Calculations on As2 Au4 Ba1(010) surface (No. 12) (13.2 Å film) with hybrid DFT (HSE06) yield a valence band maximum below the vacuum level of 4.1 eV.
Calculations on Ca1 In1 Mg1 Zn4 (No. 119) with DFT (LDA) (remark: doubtful: it includes the strain energy of another functional's geometry) yield an enthalpy of mixing ΔH$_{mix}$ from the I4/mmm end members CaMg$_2$Zn$_4$ and CaIn$_2$Zn$_4$ of -30.94 meV per atom.
With DFT (PBEsol), we obtain for Co1 Pd1 Ti1 Zr1 (No. 99) a Θ$_D$ (elastic) of 309.4 K.
Calculations on Ag4 O5 Te1 (No. 87) with r²SCAN+SOC (remark: doubtful: the gap is so narrow that the bands may be crossed or inverted) yield a computed VBM–CBM gap of 0.1 eV.